Computed values

Crystal; Symmetry; observed; Method; r2SCAN high-frequency relative permittivity
PbCdOCl2; C2/m, no. 12; -; r2SCAN; 4.15
CaPb2TeO6; C2/c, no. 15; -; r2SCAN; 4.84
K2SiF6; P-3m1, no. 164; -; r2SCAN; 1.91
ZnTe; P6422; ZnTe (F-43m): electronic permittivity 7.3 (optical dielectric constant); r2SCAN; 10.86
MgZn2N2; P-3m1, no. 164; -; r2SCAN; 7.13
MgSO4·H2O; C2/c, no. 15; -; r2SCAN; 2.41
Ca2(BH4)3Cl; C222_1, no. 20; -; r2SCAN; 2.77
NaLiTe; Pnma, no. 62; -; r2SCAN; 4.78
K2BaHfO4; P2/c; -; r2SCAN; 3.38
Ba2SrHf2SnO9; P-3m1; -; r2SCAN; 4.15
Y3CHSe2; P6_3/mmc, no. 194; -; r2SCAN; 10.50
LiF; R3m, no. 160; LiF (Fm-3m): electronic permittivity 1.92 (square of refractive index); r2SCAN; 1.99
anhydrite II (CaSO4); -; electronic permittivity 2.5 (anhydrite, polycrystal, at optical frequencies); r2SCAN; 2.59
ordered PbBr0.5Cl1.5; Pmn2_1, no. 31; -; r2SCAN; 5.06
Rb3TaS4; I-43m, no. 217; -; r2SCAN; 3.37
cubic CsCdBr3; -; -; r2SCAN; 3.76
Rb4SnCl6; R-3c, no. 167; -; r2SCAN; 2.79
MgBe2Se3; Cmc2_1, no. 36; -; r2SCAN; 5.16
Cs2LiAsO4; Cmc2_1, no. 36; -; r2SCAN; 2.75
Tl3BO3; P6_3/m, no. 176; -; r2SCAN; 5.71
NaBaP; P-62m; -; r2SCAN; 7.29
KAuF4; Cc, no. 9; -; r2SCAN; 2.02
LuOCl; Pmmn, no. 59; -; r2SCAN; 3.05
Ca2C; Fm-3m, no. 225; -; r2SCAN; 10.27
CdSb2O6; P-31m, no. 162; -; r2SCAN; 3.83
Ba(NH2)2; C2/m, no. 12; -; r2SCAN; 2.88
K3AgO2; R-3c; -; r2SCAN; 3.15
SrZnPF; P4/nmm, no. 129; -; r2SCAN; 6.24
vacancy-ordered double perovskite Rb2PdCl6; Fm-3m; -; r2SCAN; 3.67
Cs2PbF6; Fm-3m, no. 225; -; r2SCAN; 2.13
Na4(CO3)F2; C2, no. 5; -; r2SCAN; 2.01
BaBiO2I; Cmcm, no. 63; -; r2SCAN; 4.47